hybrid DFT (HSE06) run on K₂HgTe (Fm3̄m) finished: computed electronic band gap = 2.38 eV